DFT results

Calculations on Ti2TaB4 in Immm with r2SCAN meta-GGA yield a plasma frequency ωp of 4.15 eV, a square root of the mean-square Fermi velocity of 4.84 ×10⁵ m/s, a bulk resistivity × electron mean free path of 14.7 ×10⁻¹⁶ Ω m², a minimum plasma energy ħω_p of 3.67 eV, a Drude plasma energy (maximum over directions) of 4.88 eV and a product of resistivity and electron mean free path along the most favourable axis of 10.8 ×10⁻¹⁶ Ω m². With r2SCAN meta-GGA, we obtain for VFe6Sn in P4/mmm a plasma frequency ωp of 4.27 eV, a square root of the mean-square Fermi velocity of 3.58 ×10⁵ m/s, a bulk resistivity × electron mean free path of 12.0 ×10⁻¹⁶ Ω m², a minimum plasma energy ħω_p of 3.40 eV, a Drude plasma energy (maximum over directions) of 4.65 eV and a product of resistivity and electron mean free path along the most favourable axis of 10.9 ×10⁻¹⁶ Ω m².